## non-crystalline In-Ga oxide of metal composition In:Ga = 2:1, O atom (bonded to 2 In and 2 Ga; 2.43 Å from the defect) at interstitial H (charge +1; as a hydroxyl; nearest metals In at 2.5 Å, In at 2.6 Å, In at 2.8 Å, Ga at 2.8 Å and In at 3.1 Å)
r²SCAN results
remark: not checked against measurements; a learned potential made the glass; without the cell's charged background, about 0.2 eV higher per unit of positive charge; with the core hole its sign may differ
initial-state O 1s binding-energy shift (relative to its element's mean in the defect-free film): -0.10 eV
initial-state O 1s binding-energy shift (relative to the same atom without the defect): 0.15 eV

## amorphous In-Ga-Zn-O (In:Ga:Zn = 1:2:1), O atom (bonded to 2 In and 2 Ga; 2.75 Å from the defect) at an O vacancy (charge 0; the missing O was bonded to 1 In and 2 Ga; nearest metals Ga at 1.5 Å, Ga at 1.8 Å, In at 2.9 Å, In at 2.9 Å and Zn at 3.2 Å)
r²SCAN results
remark: not checked against measurements; a learned potential made the glass; with the core hole its sign may differ
initial-state O 1s binding-energy shift (relative to its element's mean in the defect-free film): 0.33 eV
initial-state O 1s binding-energy shift (relative to the same atom without the defect): -0.02 eV

## non-crystalline In-Zn oxide of metal composition In:Zn = 1:3, O atom (bonded to 3 In and 1 Zn; 3.77 Å from the defect) at an O vacancy with one H 3.4 Å away (charge -1; as H on metal; the missing O was bonded to 3 In and 1 Zn; the metals nearest to the vacant site are In at 1.7 Å, Zn at 2.0 Å, Zn at 2.2 Å, Zn at 2.7 Å and Zn at 3.0 Å)
r²SCAN results
remark: not checked against measurements; a learned potential made the glass; it may ionize in a larger cell; metals trap two of the electrons, and in HSE06 such forms are almost never as stable as charge +1; without the cell's charged background, about 0.2 eV higher per unit of positive charge; with the core hole its sign may differ
initial-state O 1s binding-energy shift (relative to its element's mean in the defect-free film): 0.12 eV
initial-state O 1s binding-energy shift (relative to the same atom without the defect): 0.15 eV

## non-crystalline Ga-Zn oxide of metal composition Ga:Zn = 5:1, O atom (of a hydroxyl; neighbours Ga at 1.97 Å (which has 4 O), Ga at 2.22 Å (5 O), Zn at 2.22 Å (5 O); H at 0.972 Å; 0.97 Å from the defect) at interstitial H (charge -1; as a hydroxyl; nearest metals Ga at 2.2 Å, Zn at 2.5 Å, Ga at 2.5 Å, Ga at 2.7 Å and Ga at 3.1 Å)
r²SCAN results
remark: not checked against measurements; a learned potential made the glass; metals trap two of the electrons; includes a lasting rearrangement of the glass; without the cell's charged background, about 0.2 eV higher per unit of positive charge; with the core hole its sign may differ
initial-state O 1s binding-energy shift (relative to its element's mean in the defect-free film): -0.19 eV
initial-state O 1s binding-energy shift (relative to the same atom without the defect): -0.14 eV